Formula	Symmetry	System	Functional	Remark	Ionization potential [eV]
K2NiF4-type Ca2SiO4	No. 139	(001) facet, 17.4 Å film	LDA	-	4.27
Sn3S4Se2	-	neutral Se vacancy in a sheet, 27-atom cell	LDA	-	6.02
Cs2MgBr4	No. 139	(100) facet, 10.7 Å film	LDA	-	5.64
Ag2HgBr4	I-42m	(101) surface, 16.1 Å film	PBEsol	-	6.40
MgTiO3	No. 2	(100) facet, 20.1 Å film	PBEsol	-	5.61
La2WO6	Pmn21	(010) surface, 8.8 Å film	HSE06	-	7.32
AgC4N3	No. 46	free-standing 2D crystal, 1 layer	HISS	-	6.90
Mg2CdZnSe4	No. 8	(010) facet, 8.3 Å film	HSE06	-	6.65
CsAuTe	Pmma	(001) surface, 7.3 Å film	PBEsol+D3(BJ)	-	2.98
GeSi3	No. 59	(001) facet, 21.9 Å film, hydrogen-capped	r²SCAN	-	4.81
Ga2TeS	P63mc	sheet, 1 layer	HISS+SOC	doubtful	5.15
PbSnS2	No. 164	(10-10) facet, 11.9 Å film	r²SCAN	doubtful: the cells may differ in a second way, such as a distortion that only some of them made, so their differences needn't come from the stated change	4.98
SrCaSn	F-43m	(110) surface, 16.3 Å film	HSE06	-	3.42
SrAg2Te2	No. 164	(11-20) facet, 6.9 Å film	vdW-DF-C09	-	4.31
KMnF4	No. 14	(010) facet, 7.7 Å film	PBEsol+U	-	6.35
InPS2Se2	No. 5	(100) facet, 5.9 Å film	r²SCAN	-	5.83
Mg5STe4	No. 119	(100) facet, 9.0 Å film	PBEsol	doubtful: the cells may differ in a second way, such as a distortion that only some of them made, so their differences needn't come from the stated change	5.80
Te2Se	No. 186	free-standing 2D crystal, 1 layer	r²SCAN+D4	doubtful	5.85
Ga2BN2P	Imm2	(100) surface, 6.4 Å film	PBEsol+D3(BJ)	-	5.27
Ba4SbTe2Br	I4/mmm	(100) surface, 3.4 Å film	SCAN	-	3.14
SrCaCr2O8	No. 119	(100) facet, 7.4 Å film	PBEsol	-	7.33
chalcopyrite CdSnSb2	-	(110) facet, 4.6 Å film	HISS+SOC	-	5.46
CaFAt	-	Sb substituting for Ca in a sheet, 1 in 8	r²SCAN	doubtful	4.93
Ag2GeSiS4	No. 31	(110) facet, 10.3 Å film	HSE06	-	6.16
ZnPS3	No. 2	free-standing 2D crystal, 2 layers	TM	-	6.41
RbHS	No. 63	(100) facet, 7.3 Å film	PBEsol	-	4.21
LaBrI2	No. 63	free-standing 2D crystal, 1 layer	rMS-RPBEl	-	6.24
GdCuOSe	No. 129	(100) facet, 3.9 Å film	HISS	-	4.89
RbAgHgSe2	No. 12	(010) facet, 4.4 Å film	PBEsol	-	4.99
Na2ZrCl6	No. 148	free-standing 2D crystal, 2 layers	rVV10	-	8.19
orthorhombic CsO4I	No. 62	(001) facet, 21.6 Å film	PBEsol	-	7.31
Ga5P2Sb3	R3m	(11-20) surface, 4.1 Å film	TASK	-	5.31